RP-type layered perovskite Sr3Ti2O7, (001) film at +3% biaxial strain, space group Cmc21; r2SCAN+rVV10 (remark: not checked against measurements); O-projected weight of the valence band edge 0.98; fraction of Ti character at the bottom of the conduction band 0.88; fraction of O character at the bottom of the conduction band 0.08
freestanding Hf0.5Zr0.5O2 membrane with (111) faces and 5 cation layers, derived from the polar oIII polymorph (Pca2_1), c as the polar axis, Hf layers alternating with Zr layers, 45 Å² surface cell with 3 H2O added to each side and 1 H⁺ removed from the positive side and placed on the negative side; one-shot HSE06 on r2SCAN+rVV10 orbitals and geometries (remark: this method missed its lab check; sensitive to the arrangement of H; the k-mesh can miss a band edge); ionization energy (IE) from the bulk VBM at the face with positive polarization charge 7.83 eV; ionization energy from the bulk VBM at the negative polar surface 6.83 eV
low-density non-crystalline InGaZnO4 (mass density 4.75 g/cm³), Zn atom (bonded to 4 O at 1.87 to 2.11 Å), quenched sample no. 3, free of defects; r2SCAN with semicore states (remark: such values missed their lab check; a learned potential made the glass); ⁶⁷Zn quadrupole coupling constant (C_Q) -29.0 MHz
hcp ruthenium [P63/mmc, no. 194], Cu_Ru-V_Ru associate, minimum-energy geometry along the jump path; RPBE (remark: the same calculation in PBEsol missed its lab check); lowest principal elastic dipole moment (positive sign: defect expands the lattice) -10.3 eV; second-largest principal component of the elastic dipole tensor (positive if the defect expands the lattice) -8.4 eV; largest principal value of the elastic dipole tensor (positive for lattice expansion) -7.1 eV
a-Si3N4 slab terminated by NH2 (4.3 nm⁻²) and NH (4.3 nm⁻²), reaction [C5HF6O2]* + Hf(NMe2)4 → NMe2* + [C5HF6O2]Hf(NMe2)3 (Hf(NMe2)4 = tetrakis(dimethylamido)hafnium) at a full inhibitor layer of hexafluoroacetylacetone (enol) (bound by Hhfac + NH2* → C5HO2F6* + NH3; 1.7 per nm²), A = 1.16 nm², P = 10 Pa; transition-state theory on HSE06-D3(BJ)//r2SCAN+rVV10 (remark: not checked against measurements; its edge-sharing tetrahedra may be unusually reactive; one patch of a glass that a learned potential made; the slab has a lower form; with estimated vibrations); log10[k(250 °C)/s⁻¹] for the adsorbed precursor state reacting -14.2
HfNi2Si2 [I4/mmm], (001) top surface, current in that plane and perpendicular to [100], single crystal with fully diffuse surfaces; r2SCAN + a Boltzmann size-effect model (remark: not checked against measurements; its bulk resistivity comes from a calculation that missed its lab check); electrical resistivity at T = 295 K for a square cross-section interconnect line with 5 nm width 44.9 uOhm cm; electrical resistivity at T = 295 K for a square cross-section interconnect line with 10 nm width 29.6 uOhm cm; electrical resistivity at T = 295 K for a square cross-section interconnect line with 20 nm width 22.0 uOhm cm
gaseous WH2F4⁻, doublet, anion of: tetrafluorodihydridotungsten; ωB97X-D3(BJ); H–W–H valence angle 64 degrees
MoCpCl adsorbed on Mo(110); rev-vdW-DF2; q_Bader(ads) -1.47 e; adsorption-induced work function change at a coverage of one adsorbate per 1.12 nm² -0.63 eV; harmonic ν_max of the adsorbate 3069 1/cm
hexagonal gallium nitride, Ni_Ga; r2SCAN with HSE06 band edges (remark: such peaks were too low in GaN; this method missed its lab check on levels); peak photon energy emitted if hole capture by the -1 charge state is radiative 1.72 eV
amorphous SiO2 with 4.1 F per nm², etch step (*O)SiF3 + COF2(g) → *OCOF + SiF4(g) (COF2 breaking the last Si-O back bond; once the site has reacted with 1 HF), at the Si that starts bonded to F at 1.56, F at 1.57, F at 1.57 and O at 1.61 Å, whose 1.61 Å bond breaks, 1.45 nm² cell; r2SCAN+rVV10 (remark: one patch of a glass that a learned potential made; one site of one small amorphous model; the surface is metastable, as it has a lower form); ZPE(TS) − ZPE(adsorbed reactant) 0.01 eV; ΔE_ZPE of the transition state vs. separated reactants 0.03 eV; ZPE correction to E_ads (before reaction) 0.02 eV; zero-point correction ΔE_ZPE to the energy of reaction from isolated reactants to isolated products 0.00 eV
WC [P-6m2], free-standing 1.33 nm diameter [0001] nanowire, 38 atoms per repeat, as W19C19; PBEsol + non-self-consistent spin-orbit coupling on rescaled r2SCAN geometries (remark: partly reconstructed from the ideal cut; functionals differ widely on its moments); density of states at the Fermi level 0.415 states/(eV atom)
gaseous LaCp, name: (cyclopentadienyl)lanthanum; PBE0-D3(BJ)//ωB97X-D3(BJ) (remark: not checked against measurements; a ground state's spin is unsure; not a one-electron transition, so may not be a spectrum's first strong band); vertical ionization potential 4.88 eV
gas-phase dissociative ionization e⁻ + RuCpMe(CO) → RuMe(CO)⁺ + Cp + 2 e⁻; PBE0-D3(BJ)//ωB97X-D3(BJ) (remark: not checked against measurements); thermochemical threshold at 0 K 11.12 eV
gaseous Si(OMe)2(OEt), name: ethoxodimethoxosilicon; B2GP-PLYP-D3(BJ)//ωB97X-D3(BJ) (remark: not checked against measurements); vertical ionization potential 7.50 eV; adiabatic ionization potential 5.88 eV; vertical EA 0.42 eV; adiabatic electron affinity Eea 1.31 eV; anion vertical electron detachment energy (VEDE) 2.23 eV
Au3Hf [Pmmn, no. 59], geometry optimized at the r²SCAN level, axis convention a < c < b; PBEsol + Boltzmann transport with a constant mean free path (remark: not checked against measurements); transverse orbital magnetoresistance Δρ/ρ at Bλ = 100 T nm (averaged over three axes) 1.8 %; transverse orbital magnetoresistance Δρ/ρ at Bλ = 1000 T nm (averaged over three axes) 37 %; longitudinal orbital magnetoresistance Δρ/ρ at Bℓ = 100 T nm, averaged over three axes 0.89 %; longitudinal orbital magnetoresistance Δρ/ρ at Bℓ = 1000 T nm, averaged over three axes 14 %
2H-tungsten diselenide, Pt_W; HSE06 hybrid DFT; ZPL of the conduction-band-to-defect transition (initial charge state 0) 0.76 eV; lattice relaxation energy for electron capture by the 0 charge state 0.06 eV; luminescence band maximum for radiative capture of an electron by the defect with charge 0 0.70 eV; free-to-bound emission linewidth at 300 K (electron capture in charge state 0) 0.13 eV